* decomposition of chemisorbed or physisorbed CCHCHCHC to surface-bound CCHCHCC and H on Al/Rh-terminated RhAl(110): r2SCAN+rVV10//rev-vdW-DF2 (remark: not checked against measurements) reaction energy with each species adsorbed separately 0.49 eV
* clean (0001) facet of Ru, reaction MoO2Cl2 → MoO2Cl* + Cl* at a full inhibitor layer of 3-hexyne (bound by hexyne → C6H9* + ½ H2; 3.2 per nm²), less one molecule per cell,, slab cell with a surface area of 1.57 nm²: r2SCAN+rVV10 (remark: not checked against measurements) adsorbed-product state energy with respect to the isolated reactants -2.79 eV
* Si0.5Ge0.5(100)-(2×1), with one H on each dimer atom, etch step (*Ge)2(*SiH)GeH + F2(g) → (*Ge)2GeHF + *SiHF (F2 breaking the Ge-Si dimer bond), 1.22 nm² cell: ωB97M-V//r2SCAN+rVV10 (remark: not checked against measurements; one random arrangement of the alloy) reaction energy relative to the separated reactants -7.22 eV, energy of reaction at the most stable site found, referenced to the separated reactants -7.30 eV
* surface reaction CH2CH2CH2C_ads → CHCH2CH2C_ads + H_ads on single-crystal Ir(111): RPBE//rev-vdW-DF2 (remark: not checked against measurements) reaction energy with each species adsorbed separately 0.15 eV